First-principles data

Crystal, Symmetry, System, Method, Remark, Result
rhombohedral Bi2Se3, R-3m, "substitutional vanadium on the Bi site, at the chemical-potential limit giving the lowest formation energy, Δμ(V) = -1.99 eV, Δμ(Bi) = -0.54 eV (elemental references)", r²SCAN+rVV10 with HSE06 band edges, the defect may not keep this charge in a larger cell; not checked against measurements, formation energy with Fermi level at valence band top (charge +2) 0.71 eV
cubic Ga3AlP4, P-43m, "Pd_i center, ordered alloy, under the most favorable growth conditions for the defect, Δμ_Pd = -0.74 eV relative to the elemental phase", r²SCAN with HSE06 band edges, a lower state may be missing; not checked against measurements, formation energy with Fermi level at valence band top (charge 0) 1.95 eV; formation energy with Fermi level in mid gap 1.95 eV
BiSbTe3, P2/m, "Se on Te's site, an ordered alloy, on the 1e site with 2 Sb + 4 Bi neighbours at a mean 3.23 Å, in the growth that favours it most, with chemical potentials relative to the elements of -0.37 eV for Se and 0 eV for Te", r²SCAN+rVV10 with HSE06 band edges, an unsure finite-size correction; not checked against measurements, formation energy with Fermi level at valence band top (charge 0) 0.12 eV; formation energy with Fermi level in mid gap 0.12 eV
triclinic Ge4Se3S, P-1, "Mn_i center, ordered alloy, under the most favorable growth conditions for the defect, Δμ_Mn = -1.8 eV relative to the elemental phase", r²SCAN+rVV10 with HSE06 band edges, a lower state may be missing; the defect may not keep this charge in a larger cell; not checked against measurements, formation energy with Fermi level at valence band top (charge +3) 1.32 eV
PbZrO3, Pbam, "Co on Pb's site, on the 4g site with 4 O neighbours at a mean 2.50 Å, in the growth that favours it most, with chemical potentials relative to the elements of 0 eV for Co and -0.06 eV for Pb", r²SCAN with HSE06 band edges, not checked against measurements, formation energy with Fermi level at valence band top (charge -2) 7.12 eV; formation energy with Fermi level at valence band top (charge -3) 10.53 eV; formation energy with Fermi level in mid gap 1.41 eV
normal spinel MgAl2O4, -, "Ca_Al center, at the chemical-potential limit giving the lowest formation energy, Δμ(Ca) = -5.35 eV, Δμ(Al) = -6.77 eV (elemental references)", r²SCAN with HSE06 band edges, not converged with the cell's size; not checked against measurements, formation energy with Fermi level at valence band top (charge -1) 4.78 eV; formation energy with Fermi level in mid gap 1.19 eV
rhombohedral Bi3SbTe6, R-3m, "Cu_i center, ordered alloy, under the most favorable growth conditions for the defect, Δμ_Cu = 0 eV relative to the elemental phase", r²SCAN+rVV10 with HSE06 band edges + a hydrogenic model with r²SCAN's band mass, a lower state may be missing; not checked against measurements, formation energy with Fermi level at valence band top (charge 0) 0.87 eV
cubic Zn4SeS3, P-43m, "C_Zn center, ordered phase of the alloy, optimal growth conditions for incorporation, chemical potentials of 0 eV (C) and -1.7 eV (Zn) relative to their elemental references", r²SCAN with HSE06 band edges, not checked against measurements, formation energy with Fermi level at valence band top (charge +2) 2.61 eV; formation energy with Fermi level at valence band top (charge +1) 3.37 eV; formation energy with Fermi level at valence band top (charge 0) 4.91 eV; formation energy with Fermi level at valence band top (charge -1) 6.50 eV; formation energy with Fermi level at valence band top (charge -2) 9.08 eV; formation energy with Fermi level in mid gap 4.89 eV
GaAlSb2, P-4m2, "interstitial Ag, an ordered alloy, with the pure elements as reservoirs", HSE, a lower state may be missing; the guest may have taken a host atom's site; not checked against measurements, formation energy with Fermi level at valence band top (charge -1) 2.56 eV
beta-Ga2O3, -, "S_O center, at the 4i position with 3 Ga nearest neighbours, average bond length 1.91 Å, with elemental reservoirs", HSE, not checked against measurements, formation energy with Fermi level at valence band top (charge +2) 0.10 eV
cubic MgZn7Se8, F-43m, "Cu_Zn center, ordered alloy, 4b site with 4 Se nearest neighbors at an average distance of 2.47 Å, under the growth conditions most favorable for the defect, Δμ_Cu = -0.37 eV and Δμ_Zn = -1.67 eV relative to the elemental phases", r²SCAN with HSE06 band edges, not checked against measurements, formation energy with Fermi level at valence band top (charge -1) 1.54 eV; formation energy with Fermi level in mid gap 0.29 eV
α-Al2O3, R-3c, "C on O's site, with the pure elements as reservoirs", HSE, an unsure finite-size correction; not checked against measurements, formation energy with Fermi level at valence band top (charge +6) -2.54 eV
MgZnSe2, P-4m2, "P on Mg's site, an ordered alloy, in the growth that favours it most, with chemical potentials relative to the elements of 0 eV for P and -2.6 eV for Mg", r²SCAN+rVV10 with HSE06 band edges, not checked against measurements, formation energy with Fermi level at valence band top (charge +2) -0.02 eV; formation energy with Fermi level at valence band top (charge +1) 0.62 eV; formation energy with Fermi level at valence band top (charge 0) 2.38 eV; formation energy with Fermi level at valence band top (charge -1) 4.80 eV; formation energy with Fermi level in mid gap 2.09 eV
ferroelectric LiNbO3, R3c, "interstitial W, in the growth that favours it most, with chemical potentials relative to the elements of 0 eV for W", r²SCAN with HSE06 band edges, a lower state may be missing; the guest may have taken a host atom's site; not checked against measurements, formation energy with Fermi level at valence band top (charge 0) 2.91 eV
orthorhombic MgZnO2, Pmc21, "Mo_Mg center, ordered phase of the alloy, optimal growth conditions for incorporation, chemical potentials of -0.15 eV (Mo) and -2.72 eV (Mg) relative to their elemental references", r²SCAN with HSE06 band edges, the host itself is unstable; the chemical potentials are unsure; an unsure finite-size correction; not checked against measurements, formation energy with Fermi level at valence band top (charge +4) -5.88 eV; formation energy with Fermi level at valence band top (charge +3) -5.14 eV; formation energy with Fermi level at valence band top (charge +2) -3.83 eV; formation energy with Fermi level in mid gap 0.04 eV
zinc blende ZnS, F-43m, "K_i center, growth conditions chosen to minimise the dopant's formation energy, K chemical potential -1.24 eV referenced to the element", r²SCAN with HSE06 band edges, a lower state may be missing; not checked against measurements, formation energy with Fermi level at valence band top (charge +1) 1.79 eV; formation energy with Fermi level in mid gap 3.48 eV